Simulation summary

orthorhombic Cu2CaO4 (space group Pmna) was studied in r2SCAN meta-GGA, where its low-frequency dielectric constant equals 9.9.
trigonal BiMg2BaSb (space group P3m1) was studied in r2SCAN and r2SCAN+rVV10, where its low-frequency dielectric constant equals 15.1.
Within r2SCAN+U and HSE06, rhombohedral SnCr2ZnO6 (space group R3) is found to have a low-frequency dielectric constant of 11.9.
Within r2SCAN and r2SCAN+rVV10, trigonal arsenic selenide (space group P-3m1) is found to have a low-frequency dielectric constant of 430.0. In the lab, As2Se3 (amorphous) shows a static permittivity of 8.87 (298 K, at wavelength 10^8 um (about 3 MHz)).